Compound	Symmetry	Case	Theory	Remark	net spin moment [Bohr magnetons per atom]	observed
B2 MnZn	Pm-3m	lattice fixed to that of MnAl	WC	-	1.49	-
Nb₂MoCo	P4/mmm	uniaxial strain ∥ [001]: +2.4%	TASK	-	0.34	-
FeNiP	P4/nmm	-	GGA-PBEsol	-	0.30	-
GdRh₂In	I4/mmm	-	GGA-PBEsol	-	1.77	-
BaSrCoNiO₆	F-43m	-	HSE06 hybrid DFT	-	0.50	-
B19 TiAu	-	-2% isotropic strain within the (100) plane	DFT-LDA	-	0.00	-
CsNaMoCl₆	P312	-	MVS	-	0.22	-
Mn₃Pt₂	P4/mmm	uniaxial strain ∥ [100]: -1%	r2SCAN meta-GGA	not the ground state	2.57	-
Mn₅CoPt₂	I4/mmm	-	MGGAC	-	2.58	-
L21 MnCo₂Ge	-	P = 5 GPa	r2SCAN meta-GGA	-	1.25	MnCo2Ge (Fm-3m) at ambient pressure: saturation moment per atom 1.27 μB (low temperature compared to Tc, SQUID magnetometry)
MnPt₂	Immm	lattice fixed to that of VPt₂	r2SCAN+rVV10	-	1.33	-
CrFe₂Pd₂	I4/mmm	-	optB88-vdW	doubtful	0.67	-
Cu₈Co	I4/mmm	-	GGA-PBEsol	-	0.11	-
MnCo₅	P-62m	-	PBEsol+SOC	doubtful	0.52	-
Ti2Ag3	C2/m	-	AM05	-	0.45	-
perovskite YRuO₃	-	+2.4% isotropic strain within the (010) plane	HSE06 hybrid DFT	-	0.20	-
1T-VS2	P-3m1	+1.12% shear strain between [11-20] and [0001]	rVV10	-	0.19	-
LiFeF₆	P312	lattice fixed to that of LiRuF₆	GAM	-	0.38	-
CrFe₄Co	F-43m	-	r2SCAN meta-GGA	-	2.55	-
FeGe₂	I4/mcm	P = 3 GPa	LAK	-	0.58	-
CuV₂O₆	P-1	uniaxial strain ∥ [001]: +1%	HSE06 hybrid DFT	-	0.11	-
VZn₃	P6₃/mmc	-	r2SCAN meta-GGA	-	0.30	-
RuCoAl	Cmcm	-	optB88-vdW	-	0.66	-
FePt₂Ni	P4/mmm	+0.5% isotropic strain within the (001) plane	HSE03	-	1.42	-